Calculated properties

Within r²SCAN, Sr2YReO6 (P21/c) is found to have an electric field gradient V_zz at Sr of -3.86 ×10²¹ V/m², an EFG asymmetry parameter η at the Sr site of 0.66, an unsigned quadrupole coupling constant (QCC) of Sr of 28.5 MHz, a Sr NQR frequency ν_NQR (highest line) of 4.58 MHz, an electric field gradient V_zz at Y of -4.38 ×10²¹ V/m² and an EFG asymmetry parameter η at the Y site of 0.32.
Sb2TeSe2 (Pnma) was studied in r2SCAN+rVV10, where its electric field gradient V_zz at Te equals -57.5 ×10²¹ V/m² and its EFG asymmetry parameter η at the Te site equals 0.24.
Within r²SCAN, Nb4Ru4Ir (I4/mmm) is found to have an electric field gradient V_zz at Nb of 3.14 ×10²¹ V/m², an EFG asymmetry parameter η at the Nb site of 0.39, an unsigned quadrupole coupling constant (QCC) of Nb of 24.3 MHz, a Nb NQR frequency ν_NQR (highest line) of 4.00 MHz, an electric field gradient V_zz at Ru of -3.10 ×10²¹ V/m² and an EFG asymmetry parameter η at the Ru site of 0.75.
Rb₂TeSe₄ (C2/m) was studied in r2SCAN+rVV10, where its electric field gradient V_zz at Rb equals -2.42 ×10²¹ V/m², its EFG asymmetry parameter η at the Rb site equals 0.47, its unsigned quadrupole coupling constant (QCC) of Rb equals 7.81 MHz, its Rb NQR frequency ν_NQR (highest line) equals 4.04 MHz, its electric field gradient V_zz at Te equals -104 ×10²¹ V/m² and its EFG asymmetry parameter η at the Te site equals 0.05.